crystal, symmetry, method, average DOS within approximately ±0.4 eV of the Fermi level [states/eV per atom]
Mo2PtSe8Ta, P2/m, GFN1-xTB (tight binding), 0.688